{"formula": "tetragonal Ba5CaMg4", "sg": "#123", "xc": "r²SCAN", "DOS within ~0.2 eV of E_F [states/eV per atom]": 1.036}
{"formula": "monoclinic Ba2SrTaO6", "sg": "#12", "case": "(010) facet, 9.1 Å thick", "xc": "LDA", "DOS within ~0.2 eV of E_F [states/eV per atom]": 1.005}
{"formula": "rhombohedral Sr2LaRh", "sg": "#160", "case": "(11-20) facet, 4.1 Å thick", "xc": "N12", "remark": "doubtful: the cells may differ in a second way, such as a distortion that only some of them made, so their differences needn't come from the stated change", "DOS within ~0.2 eV of E_F [states/eV per atom]": 1.246}
{"formula": "rhombohedral Ni4Zn", "sg": "#166", "case": "(10-11) facet, 8.6 Å thick", "xc": "r²SCAN", "DOS within ~0.2 eV of E_F [states/eV per atom]": 0.918, "spin polarization ratio near the Fermi energy [%]": -59.98, "maximum local spin moment [μB]": 0.915}
{"formula": "WP2", "sg": "C2/m", "xc": "r²SCAN", "DOS within ~0.2 eV of E_F [states/eV per atom]": 0.270}
{"formula": "trigonal CoNiCu2", "sg": "#156", "xc": "HSE06", "DOS within ~0.2 eV of E_F [states/eV per atom]": 0.345, "spin polarization ratio near the Fermi energy [%]": -33.29, "maximum local spin moment [μB]": 2.128}
{"formula": "rhombohedral Ti3W4", "sg": "#166", "case": "(0001) facet, 12.7 Å thick", "xc": "HSE12s", "DOS within ~0.2 eV of E_F [states/eV per atom]": 0.484}
{"formula": "hexagonal BaCu2In", "sg": "#194", "case": "(10-10) facet, 11.7 Å thick", "xc": "PBEsol", "remark": "doubtful", "DOS within ~0.2 eV of E_F [states/eV per atom]": 0.607}